DFT results

crystal  system  theory  remark  infrared intensity (per cell, field normal to the surface) [km/mol]
α-cristobalite SiO2(101) with 4.9 single silanols per nm²  band of the Hf-H stretch of HfH bonded to two Cl and two O (one mode per cell) at the reacting site after the step O-HfCl3* + H2 → O-HfHCl2* + HCl (earlier: HfCl4 binds at O-H and loses Cl as HCl), 1.6 nm² cell  HSE06-D3(BJ)  not checked against measurements; the product may have lower forms  1.2